Computed values

At the r2SCAN+rVV10 level, one HF molecule in non-crystalline GeO2 (at one cell's bottleneck, in a ring of 9 Ge and 9 O atoms, centred 2.08 Å from the nearest atom of the undisturbed glass, closest contact H to O 2.19 Å, at the transition state) (remark: a learned potential made the glass) shows a maximum guest harmonic frequency in the frozen-host approximation of 3880 1/cm, a 2nd highest harmonic frequency from the guest-only partial Hessian of 500 1/cm, a 3rd highest guest harmonic frequency in the frozen-host approximation of 220 1/cm, an ω_harm of the guest (4th highest mode, fixed host) of 120 1/cm and an ω_harm of the guest (5th highest mode, fixed host) of 110 1/cm. According to r2SCAN+rVV10, one CO molecule in non-crystalline GeS2 (energetically preferred site in one glass model, centered 3.59 Å from the nearest atom of the unperturbed network, closest approach O–S at 3.32 Å, guest at rest) (remark: a learned potential made the glass) has a maximum guest harmonic frequency in the frozen-host approximation of 2170 1/cm, a 2nd highest harmonic frequency from the guest-only partial Hessian of 100 1/cm, a 3rd highest guest harmonic frequency in the frozen-host approximation of 70 1/cm, an ω_harm of the guest (4th highest mode, fixed host) of 50 1/cm and an ω_harm of the guest (5th highest mode, fixed host) of 40 1/cm. At the r2SCAN+rVV10 level, one CO2 molecule in amorphous As2Se3 (at one cell's bottleneck, centred 1.46 Å from the nearest atom of the undisturbed glass, closest contact C to Se 2.87 Å, at the transition state) (remark: a learned potential made the glass; a lower path may be missing; the top is approximate, as no saddle converged) shows a maximum guest harmonic frequency in the frozen-host approximation of 2360 1/cm, a 2nd highest harmonic frequency from the guest-only partial Hessian of 1330 1/cm, a 3rd highest guest harmonic frequency in the frozen-host approximation of 600 1/cm, an ω_harm of the guest (4th highest mode, fixed host) of 470 1/cm, an ω_harm of the guest (5th highest mode, fixed host) of 200 1/cm and an ω_harm of the guest (6th highest mode, fixed host) of 170 1/cm. According to r2SCAN+rVV10, one H2O molecule in non-crystalline LaAlO3 (guest at the saddle point, in the migration bottleneck of one glass model, centred 1.14 Å from the nearest atom before gas insertion, tightest contact H to O 1.40 Å) (remark: a learned potential made the glass; bonds of the glass change; for the intact gas, which may also react with the glass; the gas reacts beyond the saddle; one of the path's saddles is unconfirmed, so the barrier may be too low; a lower path may be missing) has an ω_harm of the guest (7th highest mode, fixed host) of 550 1/cm and an ω_harm of the guest (8th highest mode, fixed host) of 340 1/cm.